Simulation summary

At the r2SCAN level, the (0001) surface plane of InNi$_2$BiO$_6$ in R3 shows an adsorption energy of H2O by r2SCAN of -1.05 eV, an adsorption energy of NH3 by r2SCAN of -1.35 eV and an adsorption energy of H2O less that of NH3 by r2SCAN of 0.301 eV.
According to r2SCAN, the (10$\bar{1}$2) surface plane of PbAgTb in P6$_3$mc has an adsorption energy of H2O by r2SCAN of -1.07 eV, an adsorption energy of NH3 by r2SCAN of -1.27 eV and an adsorption energy of H2O less that of NH3 by r2SCAN of 0.195 eV.
At the r2SCAN level, the (111) surface plane of AlAgLi$_2$ in F$\bar{4}$3m shows an adsorption energy of H2O by r2SCAN of -0.62 eV, an adsorption energy of NH3 by r2SCAN of -0.62 eV and an adsorption energy of H2O less that of NH3 by r2SCAN of -0.002 eV.
At the r2SCAN level, the (01$\bar{1}$2) surface plane of Ni$_2$O$_3$ in R$\bar{3}$c shows an adsorption energy of H2O by r2SCAN of -0.95 eV, an adsorption energy of NH3 by r2SCAN of -1.25 eV and an adsorption energy of H2O less that of NH3 by r2SCAN of 0.304 eV.
According to r2SCAN, the (10-10) surface of BaPb3O4 in P-62c has an adsorption energy of H2O by r2SCAN of -0.81 eV.
According to r2SCAN, W$_5$Nb in Cmmm has an adsorption energy of H2O by r2SCAN of -0.85 eV, an adsorption energy of NH3 by r2SCAN of -1.19 eV and an adsorption energy of H2O less that of NH3 by r2SCAN of 0.331 eV.
At the r2SCAN level, the (001) surface plane of AgCu in P4/nmm shows an adsorption energy of H2O by r2SCAN of -0.26 eV, an adsorption energy of NH3 by r2SCAN of -0.40 eV and an adsorption energy of H2O less that of NH3 by r2SCAN of 0.133 eV.
At the r2SCAN level, the (02$\bar{2}$1) surface plane of Ru$_3$MnCu$_3$CaO$_{12}$ in R$\bar{3}$ (slab: large) shows an adsorption energy of H2O by r2SCAN of -1.20 eV, an adsorption energy of NH3 by r2SCAN of -1.53 eV and an adsorption energy of H2O less that of NH3 by r2SCAN of 0.329 eV.
At the r2SCAN level, the (111) surface plane of η-Cu$_2$Ti$_4$O shows an adsorption energy of H2O by r2SCAN of -1.05 eV, an adsorption energy of NH3 by r2SCAN of -1.25 eV and an adsorption energy of H2O less that of NH3 by r2SCAN of 0.194 eV.
According to r2SCAN, the (111) surface plane of Rh has an adsorption energy of H2O by r2SCAN of -0.47 eV, an adsorption energy of NH3 by r2SCAN of -0.99 eV and an adsorption energy of H2O less that of NH3 by r2SCAN of 0.518 eV.
According to r2SCAN, the (001) surface of FeCo4Ni7 in P-1 has an adsorption energy of H2O by r2SCAN of -0.54 eV, an adsorption energy of NH3 by r2SCAN of -0.85 eV and an adsorption energy of H2O less that of NH3 by r2SCAN of 0.319 eV.
At the r2SCAN level, the (110) surface plane of CuY in Pm$\bar{3}$m shows an adsorption energy of H2O by r2SCAN of -0.99 eV, an adsorption energy of NH3 by r2SCAN of -0.95 eV and an adsorption energy of H2O less that of NH3 by r2SCAN of -0.044 eV.
At the r2SCAN level, the (10$\bar{1}$0) surface plane of CaCu5-type Co$_5$Th shows an adsorption energy of H2O by r2SCAN of -0.80 eV, an adsorption energy of NH3 by r2SCAN of -0.80 eV and an adsorption energy of H2O less that of NH3 by r2SCAN of -0.005 eV.
At the r2SCAN level, the (131) orthorhombic CuPrSn2 surface in Cmcm shows an adsorption energy of H2O by r2SCAN of -0.81 eV, an adsorption energy of NH3 by r2SCAN of -0.95 eV and an adsorption energy of H2O less that of NH3 by r2SCAN of 0.14 eV.
At the r2SCAN level, the (100) surface plane of TiNi$_2$O$_4$ in Fd$\bar{3}$m shows an adsorption energy of H2O by r2SCAN of -1.30 eV, an adsorption energy of NH3 by r2SCAN of -1.28 eV and an adsorption energy of H2O less that of NH3 by r2SCAN of -0.023 eV.
According to r2SCAN, the (100) surface plane of perovskite-type DyRh3B (slab: large) has an adsorption energy of H2O by r2SCAN of -0.71 eV, an adsorption energy of NH3 by r2SCAN of -0.93 eV and an adsorption energy of H2O less that of NH3 by r2SCAN of 0.22 eV.